Compound & Symmetry & System & Method & Result & lab value \\
\hline
ordered Ba₀.₅Sr₀.₅MgSi₀.₅Ge₀.₅ & Imm2 & - & PBEsol & DOS within ~0.4 eV of E_F 0.162 states/eV per atom; G_Hill 28.02 GPa; Hill Young's modulus E_H 68.19 GPa; ω_max(Γ) of the simulation cell 283.8 1/cm; enthalpy of mixing ΔH_mix from the P4mm end members BaSrMg₂Si₂ and BaSrMg₂Ge₂ 0.075 meV/atom; Poisson's ratio (Hill) 0.217 & - \\
ordered Hg₀.₄Zn₀.₆S₀.₆Te₀.₄ & R3m & - & r²SCAN & theoretical bandgap 0.00 eV & - \\
Sc₂Zr₂Cu & I4/mmm & - & r²SCAN & volume 21.0 A^3/atom & - \\
Nb₂Mo₂VCr₃C₄ & I4mm & - & HSE06 & volume 11.1 A^3/atom & - \\
Rb₃WO₃F₃ & R3 & - & DD-RSH-CAM & theoretical bandgap 9.03 eV & - \\
Sn₃Ge₂Si & P3m1 & - & PBEsol & bulk modulus B 56 GPa & - \\
Na2MgZrSe4 & P2/m & +0.5% biaxial strain in the (010) plane & MACE-MPA-0 (machine-learned potential) & total energy per atom referenced to zero strain 0.308 meV/atom; avg. in-plane stress (+ = tension) 0.412 GPa & - \\
hafnium dioxide & C2/m & - & r²SCAN & theoretical bandgap 5.50 eV & HfO2 (phase not stated): band gap 5.8 eV \\